Computed values

HSEsol gives Li<sub>4</sub>ZnN<sub>2</sub> (11-20) (space group R-3m) (9.0 Å slab) a calculated E<sub>gap</sub> of 2.2 eV.
PBEsol gives Mg2CoAs2O8 (space group P-1) a calculated E<sub>gap</sub> of 0.5 eV.
LDA gives Rb<sub>2</sub>PoCl<sub>6</sub> (101) (space group I4/m) (6.0 Å slab) a calculated E<sub>gap</sub> of 3.4 eV.
PBEsol predicts that the (010) surface of IrIn2BiO8 (space group Cmmm) (10.4 Å film) (remark: not the ground state) has a calculated E<sub>gap</sub> of 0.0 eV.
v2-sregTM gives HfNiAl (10-10) (space group P-62m) (11.8 Å slab) a calculated E<sub>gap</sub> of 0.0 eV.
HSE06 predicts that Ti<sub>3</sub>Ir<sub>2</sub>Pd (101) (space group P4/mmm) (11.1 Å slab) has a calculated E<sub>gap</sub> of 0.0 eV.
HISS gives Hf4Ti2Si3Ge (space group Amm2) a calculated E<sub>gap</sub> of 0.0 eV.
HSE06 gives V6Cr5In (space group Immm) a calculated E<sub>gap</sub> of 0.0 eV.
HSE06 predicts that Pd<sub>3</sub>AuSn (001) (space group C2/c) (9.2 Å slab) has a calculated E<sub>gap</sub> of 0.0 eV.
BLYP predicts that TiVGe (001) (space group P4/nmm) (21.0 Å slab) has a calculated E<sub>gap</sub> of 0.0 eV.
HSE06 gives SrAu2In (space group P63/mmc) a calculated E<sub>gap</sub> of 0.0 eV.
GW (G0W0@PBEsol) predicts that ScAlAs2S8 (space group P-4) has a calculated E<sub>gap</sub> of 2.9 eV.
HISS gives Li<sub>3</sub>Ce<sub>2</sub>C<sub>4</sub>O<sub>12</sub>F (space group P6<sub>3</sub>/mmc) (remark: doubtful) a calculated E<sub>gap</sub> of 5.5 eV.
r2SCAN gives the (110) surface of Rh2ZnB (space group Cmcm) (13.9 Å film) a calculated E<sub>gap</sub> of 0.0 eV.
In the lab, Al2S3 (α, P61) shows a band gap of 4.1 eV (300 K). DD-RSH-CAM predicts that Al<sub>2</sub>S<sub>3</sub> (space group I4<sub>1</sub>md) has a calculated E<sub>gap</sub> of 5.0 eV.
PBEsol gives Nb<sub>4</sub>SbSe<sub>8</sub> (001) (space group F-43m) (10.6 Å slab) a calculated E<sub>gap</sub> of 0.0 eV.